Simulation summary

Crystal & Symmetry & Case & Functional & Remark & Result \\
\hline
ordered Ge0.75Si0.25O2 & P3221, No. 154 & - & Boltzmann equation in r2SCAN & - & coherence fraction κ_C/(κ_P + κ_C) at 300 K from r2SCAN BTE calculations 10.59 %; lattice thermal conductivity anisotropy ratio κ_max/κ_min at 300 K (BTE, r2SCAN) 2.45; r2SCAN phonon thermal conductivity κ_ph in the direction of poorest heat conduction at 300 K 3.50 W/(m K); mean relative spectral width of the phonon modes at 300 K from Boltzmann transport theory at the r²SCAN level 1.61 %; average lattice thermal conductivity at 300 K from the Boltzmann transport equation with r2SCAN 5.18 W/(m K) \\
HgGa2O4 & Fd-3m, No. 227 & compare: mixture & LDA against the same mixture relaxed again & - & ΔE_LDA vs. competing-phase mixture 20 meV/atom \\
SbAs & P213, No. 198 & carriers: electrons & PBEsol, with HSE06's band energies & not converged & electron mobility μ_e along the most favorable axis, from full electron–phonon matrix elements 170 cm2/V·s; electron mobility weighted by the density-of-states effective mass to the power 3/2 440 cm2/V·s; electron momentum relaxation time 24 fs \\
KNa2Pb3Mg3In3Se12 & P2/m, No. 10 & - & r²SCAN & - & mean atomic volume 25.0 Å³/atom \\